## the 180° domain wall on (31-40) in wurtzite AgI, an IDB* with a kink every 3½ cells, whose step moves those kinks
LDA on r2SCAN+rVV10 geometries results
remark: not checked against measurements; a lower form on the path isn't counted
domain wall energy: 5.3 mJ/m²

## the 180° domain wall on (100) in polar orthorhombic (Pca21) ZrO2, with the tetragonal pattern kept and the polar layers shifted by half a cell, strained across the polar axis by 0% along a and -3% along b
DFT (r2SCAN) results
remark: not checked against measurements; the functionals may have ended in unlike forms of the wall
domain wall energy: 439.8 mJ/m²

## 180° domain wall on the (010) plane of Pca2_1 Zr0.964Si0.036O2, Pbca-type wall with reversal of the tetragonal pattern, polar layer facing polar layer, one random supercell of 168 sites
HSE06 on r2SCAN+rVV10 geometries results
remark: not checked against measurements; a lower form on the path isn't counted
domain wall energy: 26 mJ/m²

## 180° domain wall on the (010) plane of Pca2_1 Hf0.5Zr0.5O2, with the tetragonal pattern reversed and the polar layers in register, which is locally Pbca, cations ordered in planes that alternate along c
HSE06 on r2SCAN+rVV10 geometries results
remark: not checked against measurements
domain wall energy: -12.2 mJ/m²

## 180° domain wall on the (110) plane of Pca2_1 Zr0.75Hf0.25O2, with the tetragonal pattern kept and the polar layers shifted by half a cell, cations ordered with one Hf in each 12-atom cell
r2SCAN+rVV10 results
remark: not checked against measurements; the cell's two walls differ
domain wall energy: 366.7 mJ/m²
energy barrier for collective wall migration by one step (O remains in its cation tetrahedron): 22.2 mJ/m²
lattice depinning field of a rigid domain wall at 0 K for the path keeping oxygen in its cation tetrahedron: 1.4 MV/cm